Computed values

With r2SCAN meta-GGA, we obtain for TiTaCo6 in Amm2, #38 a maximum local moment m_max of 1.56 μB, a net magnetization of 0.00 T, a magnitude of the spin polarization at the Fermi level of 0.0 % and a lowest energy among non-FM spin configurations, referenced to FM of -9.1 meV per magnetic atom.